Simulation summary

formula & symmetry & theory & result & measured \\
\hline
orthorhombic LiGdO2 & Pnma, no. 62 & r2SCAN shifted to the HSE06 gap & a-axis refractive index at 589 nm 1.91; refractive index along the b axis at 589 nm 1.95; index of refraction for c-polarized light (589 nm) 1.87 & - \\
orthorhombic BeHCl & Cmc2_1, no. 36 & r2SCAN+rVV10 shifted to the HSE06 gap & a-axis refractive index at 589 nm 1.78; refractive index along the b axis at 589 nm 1.72; index of refraction for c-polarized light (589 nm) 1.71 & - \\
FrBa2Cr2F11 & I4/mmm & r2SCAN+U shifted to the HSE06 gap & ordinary refractive index at 589 nm 1.53; index of refraction for c-polarized light (589 nm) 1.52 & - \\
monoclinic Ca2LaTaO6 & C2/m, no. 12 & r2SCAN shifted to the HSE06 gap & refractive index along the b axis at 589 nm 2.00; index of refraction at 13° to the a-axis for a wavelength of 589 nm 2.00; refractive index (589 nm, 46° from c) 2.04 & - \\
triclinic AgH2As3O9 & P-1, no. 2 & r2SCAN shifted to the HSE06 gap & refractive index (589 nm, 51° from c) 1.80; index of refraction at 31° to the b-axis for a wavelength of 589 nm 1.82; index of refraction at 37° to the a-axis for a wavelength of 589 nm 1.85 & - \\
monoclinic BaBi2B4O10 & P2_1/c, no. 14 & r2SCAN shifted to the HSE06 gap with spin–orbit coupling & refractive index (589 nm, 3° from c) 2.00; refractive index along the b axis at 589 nm 2.03; 589 nm index of refraction with vibration direction approximately normal to (100) 2.06 & - \\
trigonal Ba3CeFe2O8 & P-3m1, no. 164 & r2SCAN+U shifted to the HSE06 gap & ordinary refractive index at 589 nm 1.99; index of refraction for c-polarized light (589 nm) 2.14 & - \\
orthorhombic SrSmCuSe3 & Cmcm, no. 63 & r2SCAN+rVV10 shifted to the HSE06 gap & a-axis refractive index at 589 nm 2.88; refractive index along the b axis at 589 nm 2.78; index of refraction for c-polarized light (589 nm) 2.85 & - \\
monoclinic VO(H2PO2)2·H2O & C2/c, no. 15 & r2SCAN+U+rVV10 shifted to the HSE06 gap & refractive index (589 nm, 28° from c) 1.65; index of refraction at 60° to the a-axis for a wavelength of 589 nm 1.70; refractive index along the b axis at 589 nm 1.80 & - \\
trigonal ZrWMoO8 (zirconium tungstomolybdate) & P3m1, no. 156 & r2SCAN+rVV10 shifted to the HSE06 gap & ordinary refractive index at 589 nm 2.05; index of refraction for c-polarized light (589 nm) 2.09 & - \\
KNO3 phase IV & Pnma & r2SCAN shifted to the HSE06 gap & a-axis refractive index at 589 nm 1.50; refractive index along the b axis at 589 nm 1.68; index of refraction for c-polarized light (589 nm) 1.60 & refractive index = 1.335 (at 589 nm, lower of two listed indices) \\
monoclinic MgMn2S4 & P2/m, no. 10 & r2SCAN shifted to the HSE06 gap & refractive index (589 nm, 42° from c) 3.00; refractive index along the b axis at 589 nm 3.70; index of refraction at 44° to the a-axis for a wavelength of 589 nm 3.96 & - \\
Zr2ON2 & P1 & r2SCAN shifted to the HSE06 gap & index of refraction at 38° to the a-axis for a wavelength of 589 nm 2.68; index of refraction at 42° to the b-axis for a wavelength of 589 nm 2.70; index of refraction at 54° to the b-axis for a wavelength of 589 nm 2.70 & - \\
tetragonal CdMnIn4Se8 & P-4, no. 81 & r2SCAN+rVV10 shifted to the HSE06 gap & ordinary refractive index at 589 nm 2.93; index of refraction for c-polarized light (589 nm) 2.89 & - \\
trigonal RbAsP2O8 & P-3, no. 147 & r2SCAN shifted to the HSE06 gap & ordinary refractive index at 589 nm 1.63; index of refraction for c-polarized light (589 nm) 1.68 & - \\
orthorhombic BiP3O9 (bismuth metaphosphate) & C222_1, no. 20 & r2SCAN shifted to the HSE06 gap & a-axis refractive index at 589 nm 1.74; refractive index along the b axis at 589 nm 1.73; index of refraction for c-polarized light (589 nm) 1.72 & - \\